DFT results

- ZrCo₄B₄ in P4₂/n, #86: r2SCAN mean Bader charge (Zr) 1.88 e, mean Bader charge (Co) -0.06 e, mean Bader charge (B) -0.41 e
- K2CoSe2 in Ibam: r2SCAN+rVV10 net moment 0.00 μB per atom
- BaPtCuSb₂ in P4/nmm, #129: r2SCAN bulk modulus 77 GPa
- Ti₃Mn in Immm, #71: r2SCAN energy of formation -0.06 eV per atom
- Fe₄AlSi₃ in P4/mmm, #123: r2SCAN (remark: metallic, and in good metals electrons carry most of the heat) bulk over shear modulus 1.58, longitudinal sound speed 8.46 km/s, transverse sound speed 4.96 km/s, mean sound speed 5.50 km/s, Debye temperature 751 K, minimum lattice thermal conductivity 2.2 W/(m K)
- Li₂U₄W₄O₂₅ in C2/c, #15: r2SCAN shifted to the HSE06 gap+SOC refractive index at long wavelengths 2.03, electronic permittivity 4.14, refractive index at 589 nm 2.10, birefringence at long wavelengths 0.068, birefringence at 589 nm 0.078, Abbe number 21
- CaY₂Rh₃ in P4/mmm, #123: r2SCAN energy of formation -0.72 eV per atom
- Y₈P₃S₄ in C2/m, #12: r2SCAN width of hyperbolic range 0.00 eV, mean interband ε2 from 800 to 2500 nm 25
- Cs8Fe2O7 in P21/c: r2SCAN+U energy above hull 0.0 meV/atom, density 5.09 g/cm³
- La₃Ga₂Al₃ in Cmcm, #63: r2SCAN electrons per atom (filled shells, Ga 4p) 2.3, band centre from the Fermi level (filled shells, Ga 4p) -2.04 eV, electrons per atom (filled shells, Al 3p) 2.1, band centre from the Fermi level (filled shells, Al 3p) -1.97 eV
- Ir₅CuZn₆ in Cmmm, #65: r2SCAN field gradient Vzz (Cu) 0.53 ×10²¹ V/m², field gradient's asymmetry (Cu) 0.37, quadrupole coupling size (Cu) 2.84 MHz, highest NQR line (Cu) 1.45 MHz
- Mg2NiAu8 in Immm: r2SCAN nearest neighbours (Ni–Au) 2.51 Å, nearest neighbours (Mg–Au) 2.76 Å
- Cs₃LaNb₂O₈ in P-3m1, #164: r2SCAN field gradient Vzz (La) -2.46 ×10²¹ V/m², field gradient's asymmetry (La) 0.00, quadrupole coupling size (La) 12.3 MHz, highest NQR line (La) 2.63 MHz, field gradient Vzz (Nb) -1.05 ×10²¹ V/m², field gradient's asymmetry (Nb) 0.00
- C₂₁H₁₅BrN₂S in P-1, #2: r2SCAN+rVV10 shifted to the HSE06 gap refractive index at long wavelengths 1.94, electronic permittivity 3.78, refractive index at 589 nm 2.09, birefringence at long wavelengths 0.449, birefringence at 589 nm 0.681, onset of direct absorption at 1 per μm 2.91 eV
- Ta₆V₃Fe₃C₂ in Imm2, #44: r2SCAN volume 13.7 Å³ per atom
- YAgS₂ in Imma, #74: r2SCAN computed least direct gap 2.58 eV